| Crystal | Space group | Method | Reflectance (450 nm) [%] | Reflectance (550 nm) [%] | Reflectance (633 nm) [%] | Reflectance (650 nm) [%] |
|---|---|---|---|---|---|---|
| Ba2Zn6Ga3 | P-62m | r²SCAN | 50 | 57 | 61 | 60 |
| LaPdSi2 | Cmcm | r²SCAN | 45 | 49 | 53 | 53 |